* S2Sb [No. 4]: r2SCAN+rVV10 mass density 4.28 g/cm3, signed distance to the hull of all other phases (positive above) 21 meV per atom, cohesion energy 3.23 eV atom⁻¹
* BaSrF4 [I41/amd]: r2SCAN mass density 4.64 g/cm3, signed distance to the hull of all other phases (positive above) 14 meV per atom, cohesion energy 5.42 eV atom⁻¹
* Na2GaH5 [C2/c]: r2SCAN+rVV10 mass density 2.04 g/cm3, signed distance to the hull of all other phases (positive above) 108 meV per atom, cohesion energy 2.22 eV atom⁻¹
* HoMgNi2As2 [P63/mmc]: r2SCAN mass density 7.63 g/cm3, signed distance to the hull of all other phases (positive above) 31 meV per atom, density of states at the Fermi level 0.40 per eV per atom
* LiO2Ti [No. 141]: r2SCAN mass density 4.18 g/cm3, signed distance to the hull of all other phases (positive above) -18 meV per atom, cohesion energy 5.86 eV atom⁻¹, density of states at the Fermi level 0.26 per eV per atom [measured: LiO2Ti (Fm-3m): density = 3.8 g/cm³ (powder, cubic, disordered Li and Ti)]
* BCNiY [No. 129]: PBEsol mass density 6.01 g/cm3, signed distance to the hull of all other phases (positive above) -20 meV per atom, density of states at the Fermi level 0.18 per eV per atom
* Co3Ge4La2Ru [No. 115]: r2SCAN mass density 7.96 g/cm3, signed distance to the hull of all other phases (positive above) 12 meV per atom, cohesion energy 4.96 eV atom⁻¹, density of states at the Fermi level 0.56 per eV per atom
* Li3O6SbZn2 [No. 12]: r2SCAN mass density 5.32 g/cm3, signed distance to the hull of all other phases (positive above) 13 meV per atom, cohesion energy 4.15 eV atom⁻¹
* Ba2VO4 [P21/c]: r2SCAN+U mass density 5.33 g/cm3, signed distance to the hull of all other phases (positive above) -8 meV per atom
* Al2O4Sn [No. 40]: r2SCAN mass density 3.99 g/cm3, signed distance to the hull of all other phases (positive above) 82 meV per atom, cohesion energy 5.80 eV atom⁻¹
* Pr2Sm3Sn4 [No. 14]: r2SCAN mass density 7.27 g/cm3, signed distance to the hull of all other phases (positive above) -22 meV per atom, density of states at the Fermi level 0.54 per eV per atom
* Te8V5 [No. 12]: r2SCAN mass density 6.42 g/cm3, signed distance to the hull of all other phases (positive above) 18 meV per atom, cohesion energy 3.75 eV atom⁻¹, density of states at the Fermi level 0.40 per eV per atom